Task: estimate the PBEsol on HSE06 geometries result for the complex formed by a vacant nitrogen site and sulfur on the nitrogen site in hexagonal GaN (charge +1, spin 1/2, about C1 symmetry, nucleus: Ga with 2 N at 1.95 Å, 1 S at 2.34 Å and 1 Ga at 2.62 Å, 3.16 Å from the atom with the most spin).
Answer: ⁶⁹Ga quadrupole coupling constant 35.0 MHz and integrated spin magnetization in the atom's Voronoi volume 0.139 electrons